RPBE//rev-vdW-DF2 run on scission of chemisorbed RuF4 into adsorbed RuF3 and adsorbed F on CsCl-type RuSi(110) with Ru/Si termination (remark: the barrier may be too low, as DFT didn't follow the whole path; the barrier may be far too high, as the path may not begin at the reactant's lowest pose) finished: energy barrier for the surface reaction from the adsorbed initial state = 0.66 eV
r²SCAN run on GaN [P63mc, no. 186], Na interstitial at the (11-20) prismatic stacking fault, 1/2[1-101] shift, net charge +1 in units of the elementary charge (remark: not checked against measurements) finished: ΔE_seg, most favourable site in the fault, negative values favouring segregation = -2.578 eV
PBE0-D3(BJ)/SMD//B3LYP-D4 run on AcOOH-mediated oxidation of the silicon model compound SiF3–Si(SiH3)3 at its Si–Si bond in water, 3 additional explicit water molecules, 1 M etchant, stepwise oxidation (remark: this method missed its lab check) finished: Gibbs free energy of the reactant complex relative to the separated reactants at 25 °C = 29.6 kJ/mol, ΔG‡(TS1) vs. separated reactants (Si–O formation + H transfer, 25 °C) = 37.7 kJ/mol, G_rel of the intermediate (adduct, 25 °C, separated reactants as reference) = 23.9 kJ/mol, ΔG(TS2) vs. separated reactants (Si–O formation, Si–Si and O–O scission, H transfer, 25 °C) = 36.4 kJ/mol, Gibbs free energy of the product complex relative to the separated reactants at 25 °C = -463.2 kJ/mol
r²SCAN run on amorphous InGaZnO4 (a-InGaZnO4), In atom (bonded to 5 O and 1 H; to 6 O without the defect; 2.07 Å from the defect) at an O vacancy holding two H (charge +2; as one H on metal and a hydroxyl; the missing O was bonded to 2 In, 1 Ga and 1 Zn; nearest metals Ga at 2.0 Å, In at 2.2 Å, Zn at 2.5 Å, In at 2.5 Å and Zn at 3.2 Å) (remark: not checked against measurements; a learned potential made the glass; without the cell's charged background, about 0.2 eV higher per unit of positive charge; with the core hole its sign may differ) finished: initial-state contribution to the In 1s binding energy shift from the average over In atoms in the defect-free film = 0.27 eV, initial-state In 1s core-level binding energy shift relative to the same atom in the defect-free structure = 0.35 eV